## production of OH⁻ plus GeF2(OH) by dissociative attachment of a free electron to vapor-phase GeF2(OH)2
r2SCAN-D4//ωB97X-D3(BJ) results
remark: not checked against measurements
reaction threshold energy from thermochemistry at 0 K: 2.62 eV

## gas-phase dissociative ionization e⁻ + WF5(NHtBu) → WF4(NHtBu) + F⁺ + 2 e⁻
ωB97M-V//ωB97X-D3(BJ) results
remark: not checked against measurements
reaction threshold energy from thermochemistry at 0 K: 21.69 eV

## the gas-phase dissociative electron attachment e⁻ + VO(NH2) → V(NH2)⁻ + O
B2GP-PLYP-D3(BJ)//ωB97X-D3(BJ) results
remark: not checked against measurements
reaction threshold energy from thermochemistry at 0 K: 5.91 eV

## gas-phase dissociative electron attachment e⁻ + AlH2(hmds) → AlH2⁻ + hmds, hmds: bis(trimethylsilyl)amido
r2SCAN-D4//ωB97X-D3(BJ) results
remark: not checked against measurements
reaction threshold energy from thermochemistry at 0 K: 3.55 eV